Computed values

According to r2SCAN+rVV10, Na2ScInS4 (P2/m) has an enthalpy of formation of -1.56 eV per atom.

According to r2SCAN+rVV10, tetragonal Ca2AlO3Cl (P4/nmm) has a magnetic moment per atom of 0.00 μB per atom.

At the r2SCAN level, cubic Co7OsPt24 (Pm-3m) (remark: the magnetic order is undecided) shows a maximum local magnetic moment of 2.36 Bohr magnetons, a magnetization of 0.41 T, an absolute value of the spin polarization at E_F of 0.00 % and a ferromagnetic stabilization energy relative to the lowest competing magnetic order of -7 meV per magnetic atom.

At the RPA, on RPBE's structures level, monoclinic NiIrGe2 (010) (P2_1/c) shows a RPA adsorption energy of H of -0.30 eV.

At the r2SCAN level, tetragonal ordered LiCuHg0.5Zn0.5SnS4 (P-4) shows an enthalpy of formation of -0.71 eV per atom.

According to r2SCAN, tetragonal Hf2CuZnGe2 (P4_2/mmc) has an incompressibility of 136 GPa.

At the r2SCAN level, trigonal Li2Pt6Ru3IrO12 (P312) shows a maximum local magnetic moment of 1.15 Bohr magnetons, a magnetization of 0.05 T, an absolute value of the spin polarization at E_F of 9 % and a ferromagnetic stabilization energy relative to the lowest competing magnetic order of -7 meV per magnetic atom.

According to r2SCAN+rVV10, rhombohedral K12Hg2BiTe5 (R-3m) has a magnetic moment per atom of 0.00 μB per atom.

According to r2SCANh, triclinic In16Ga15Si2P31 (P1) has a computed band-gap energy of 1.64 eV.

According to r2SCAN, cubic Ca4Ru6O19 (I23) has a calculated density of 4.76 g/cc, an energy relative to competing phases of 60 meV per atom and a cohesive energy (E_coh) of 5.17 eV per atom.

According to r2SCAN+rVV10, orthorhombic V2MoO8 (001) (Cmm2) (remark: may be polar) has a γ_surf of 0.47 J/m².

At the r2SCAN level, hexagonal NbSi2N4 (P6_3/mmc) shows an enthalpy of formation of -1.15 eV per atom.

At the HSE06 level, BaScSiO4F (C2/c) shows a computed minimum direct band gap of 6.02 eV.

According to r2SCAN, rhombohedral Sc2Hf3Ir3Cu2Sn2Sb3 (R3m) has a computed band-gap energy of 0.78 eV.

At the r2SCAN level, orthorhombic Rb2Zn3Se4 (010) (Ibam) shows a γ_surf of 0.32 J/m².

According to r2SCAN, tetragonal MgGeV2O8 (210) (P-4) (remark: may be polar) has a γ_surf of 0.73 J/m².

According to r2SCAN, a neutral Ni-site vacancy in orthorhombic Ta4Ni2Pt3 (Cmmm) (Ni-rich) has a ΔE_f of 1.85 eV.

According to HSE06, monoclinic NiP2 (C2/c) has a computed band-gap energy of 1.22 eV. Measurements on NiP2 (C2/c) find a band gap of 0.5 eV (monoclinic, polycrystal, thermal gap extrapolated to 0 K, resistivity vs temperature).

According to r2SCAN, orthorhombic Mg2RhB6 (Pbam) has a V/N of 9.3 Å³ per atom.

At the r2SCAN level, hexagonal CdScHf2N2 (10-12) (P6_3/mmc) shows a WF of 3.57 eV.

At the r2SCAN+U level, monoclinic Cu2Mn3(AsO4)3 (C2/c) shows a calculated density of 4.63 g/cc and an energy relative to competing phases of -17 meV per atom.

According to r2SCAN, orthorhombic Ag7Po6 (Pmm2) has a V/N of 28.0 Å³ per atom.

According to HSE06, triclinic Cu3Al15TeS23 (P1) has a computed band-gap energy of 2.63 eV.

According to a fit to the RPA's screening (on r2SCAN's bands), orthorhombic MgZn8P2Se6 (Imm2) has an inverse range of the dielectric screening of 1.22 Å⁻¹.

According to r2SCAN+rVV10, the (112) surface of AcSi2 (I41/amd) has a γ_surf of 0.90 J/m².

According to r2SCAN, cubic TaPd12 (111) (Im-3) has a γ_surf of 1.44 J/m².

At the r2SCAN level, orthorhombic Gd2MnN3 (Immm) shows a V/N of 13.3 Å³ per atom.

At the HSE06 level, orthorhombic Li2Ca2SiTe (Pmc2_1) shows a computed minimum direct band gap of 0.58 eV and a computed fundamental gap including spin–orbit effects of 0.57 eV.

At the r2SCAN level, tetragonal CaScGe (P4/nmm) shows a maximum local magnetic moment of 0.47 Bohr magnetons, a magnetization of 0.16 T, an absolute value of the spin polarization at E_F of 98 % and a ferromagnetic stabilization energy relative to the lowest competing magnetic order of 5 meV per magnetic atom.

At the r2SCAN level, cubic Bi25BO40 (P23) shows a V/N of 16.0 Å³ per atom.

According to r2SCAN+rVV10, tetragonal NaTa4Sb2 (I4/mmm) has a calculated density of 11.29 g/cc, an energy relative to competing phases of 25 meV per atom, a cohesive energy (E_coh) of 5.97 eV per atom and a total DOS at the Fermi energy of 0.30 per eV per atom.

According to r2SCAN, 2H-MoSe2 (P63/mmc) has a r2SCAN high-frequency relative permittivity of 12.87. Measurements on it find an electronic permittivity of 17.1 (2H, in the basal plane, infrared reflectivity).